Compound; Space group; System; Functional; Calculated electronic band gap [eV]
(110) Rh5CoAl4 surface; P4/mmm, no. 123; 8.3 Å film; PBEsol; 0.00
Ca4SbTe2Br; Cccm, no. 66; -; BLYP+D3(BJ); 0.79
Sr3In4Ga2; C2/m, no. 12; -; HSE06; 0.00
(11-20) Hf2CSb surface; P6_3/mmc, no. 194; 5.1 Å film; HSE06; 0.00